formula; functional; remark; segregation energy relative to the most stable site in bulk Mo (negative = favourable) [eV]
B diffusion along the Σ7 (321)[-111] symmetric tilt grain boundary in bcc Mo; RPBE; the same calculation in r2SCAN missed its lab check; -2.60